crystal; symmetry; method; remark; result
tetragonal GaLa2Li2Pr4; I4/mmm; r²SCAN; "4f moments left out; the magnetic order is undecided"; "largest local moment 0.27 μB; magnetic polarization J 0.02 T; Fermi-level spin polarization magnitude 13 %"
GdMgRuB6; P2/m; r²SCAN; the magnetic order is undecided; "largest local moment 6.94 μB; magnetic polarization J 0.88 T; Fermi-level spin polarization magnitude 17 %; energy advantage of parallel spin alignment over the best alternative arrangement 0.0 meV per magnetic atom"
rhombohedral Mg3MnNi3O8; R-3m; r2SCAN+U; -; "largest local moment 2.66 μB; magnetic polarization J 0.24 T; energy advantage of parallel spin alignment over the best alternative arrangement -10 meV per magnetic atom"
MgNiO2; P42/mmc; r2SCAN+U; -; "largest local moment 1.66 μB; magnetic polarization J 0.00 T; energy advantage of parallel spin alignment over the best alternative arrangement -108 meV per magnetic atom"
orthorhombic Cs3NiO3; Pbca; r2SCAN+U; the magnetic order is undecided; "largest local moment 1.84 μB; magnetic polarization J 0.00 T; energy advantage of parallel spin alignment over the best alternative arrangement 0.0 meV per magnetic atom"
tetragonal Al4Mn4Si3; I4/mmm; r²SCAN; -; "largest local moment 1.82 μB; magnetic polarization J 0.00 T; Fermi-level spin polarization magnitude 0.00 %"
hexagonal dibarium nitride; P-6m2; rev-vdW-DF2; the magnetic order is undecided; "largest local moment 0.17 μB; magnetic polarization J 0.03 T; Fermi-level spin polarization magnitude 19 %"
TaCoCuAl; F-43m; r²SCAN; -; "largest local moment 0.84 μB; magnetic polarization J 0.00 T; Fermi-level spin polarization magnitude 0.00 %; energy advantage of parallel spin alignment over the best alternative arrangement -28 meV per magnetic atom"